Calculated properties

According to DFT-r2SCAN, the neutral point defect V_In in rhombohedral In3Al3PAs5 (R3) (periodic cell with 24 atoms) (remark: doubtful) has a computed largest gap near E_F of 0.967 eV.
At the DFT-HSE06 level, tetragonal ScHfZr2 (P4/mmm) shows a DOS within ~0.4 eV of E_F of 1.068 states/eV per atom.
According to DFT-PBEsol, the (0001) surface of TiMo4 (R-3m) (13.6 Å film) has a WF of 4.02 eV.
At the r²SCAN+SOC level, the tetragonal ZrTiPdIn (110) surface (P4mm) (10.6 Å thick layer) shows a WF of 4.05 eV.